Computed values

crystal, case, method, remark, initial-state Ti 2p binding-energy shift caused by the defect (one atom 1.6 Å from the defect's centre) [eV], initial-state O 1s binding-energy shift caused by the defect (one atom 1.7 Å from the defect's centre) [eV], initial-state N 1s binding-energy shift caused by the defect (one atom 2.2 Å from the defect's centre) [eV], "initial-state N 1s binding-energy shift caused by the defect (one atom 2.3 Å from the defect's centre, the 3rd highest in value of 3 sorts there) [eV]", "initial-state N 1s binding-energy shift caused by the defect (one atom 2.3 Å from the defect's centre, the 2nd highest in value of 3 sorts there) [eV]", "initial-state N 1s binding-energy shift caused by the defect (one atom 2.3 Å from the defect's centre, the highest in value of 3 sorts there) [eV]"
TiN(001)/a-HfO2/TiN(001) stack with 5.2 extra O atoms per nm², "Ti vacancy (in the electrode's outer plane; nearest its centre are Ti at 1.6 Å, O at 1.7 Å and N at 2.2 Å) in a stack", PBEsol on r2SCAN geometries, "atoms' shifts narrowly missed their lab check; one small model of the interface; the stack has a lower, rebuilt form; atoms move off their sites", -0.55, -0.21, -0.62, -0.59, -0.44, -0.38